Computed values

r2SCAN+rVV10 run on chlorine monofluoride (#14) finished: average partial charge on chlorine by Bader partitioning = 0.41 e, average partial charge on fluorine by Bader partitioning = -0.41 e